SrCa$_{2}$Rh$_{3}$O$_{8}$ (strontium calcium rhodium oxide) (R3m) by DFT-r2SCAN -> shortest Rh–O bond length 2.02 Å, shortest Ca–O bond length 2.20 Å, shortest Sr–O bond length 2.28 Å
Ag6AuIn (P-6m2) by DFT-r2SCAN -> shortest Ag–Ag distance 2.90 Å, shortest Ag–Au bond length 2.93 Å, shortest Ag–In bond length 2.93 Å
intermetallic BaPdAgSn$_{2}$ (I$\bar{4}$m2) by DFT-r2SCAN -> shortest Ag–Sn bond length 2.74 Å, shortest Pd–Sn bond length 2.74 Å, shortest Ba–Pd bond length 3.67 Å
MgAlF5 (Immm) by DFT-r2SCAN -> shortest Al–F bond length 1.76 Å, shortest Mg–F bond length 1.89 Å
C8H17BrN2 (P21) by r2SCAN+rVV10 -> shortest C–H bond length 1.09 Å, shortest C–N bond length 1.47 Å, shortest H–Br bond length 2.69 Å
KAgMnBr$_{4}$ (potassium silver manganese bromide) (P2$_{1}$/m) by r2SCAN+U+rVV10 -> shortest Mn–Br bond length 2.48 Å, shortest Ag–Br bond length 2.67 Å, shortest K–Br bond length 3.25 Å
C$_{12}$H$_{28}$Cd$_{3}$N$_{30}$O$_{2}$ (C2) by r2SCAN+rVV10 -> shortest O–H bond length 0.98 Å, shortest N–H bond length 1.01 Å, shortest C–N bond length 1.31 Å, shortest Cd–O bond length 2.23 Å, shortest Cd–N bond length 2.30 Å
Li$_{3}$Ni$_{2}$Fe$_{2}$O$_{8}$ (lithium nickel iron oxide) (P$\bar{1}$) by r2SCAN+U -> shortest Fe–O bond length 1.85 Å, shortest Ni–O bond length 1.90 Å, shortest Li–O bond length 2.04 Å
BCuF$_{4}$ (P2$_{1}$/c) by DFT-r2SCAN -> shortest B–F bond length 1.38 Å, shortest Cu–F bond length 1.94 Å
Sc$_{2}$CoRh$_{5}$B$_{2}$ (scandium cobalt rhodium boride) (P4/mbm) by DFT-r2SCAN -> shortest Rh–B bond length 2.17 Å, shortest Co–Rh bond length 2.60 Å, shortest Sc–B bond length 2.60 Å
Gd[B(OH)$_{4}$](SO$_{4}$)·2H$_{2}$O (P2$_{1}$/m) by r2SCAN+rVV10 -> shortest H–O bond length 0.97 Å, shortest B–O bond length 1.46 Å, shortest S–O bond length 1.46 Å, shortest Gd–O bond length 2.36 Å
intermetallic Ba$_{2}$MgAl$_{3}$Sn$_{4}$ (P$\bar{4}$m2) by DFT-r2SCAN -> shortest Al–Sn bond length 2.74 Å, shortest Mg–Sn bond length 2.91 Å, shortest Ba–Sn bond length 3.68 Å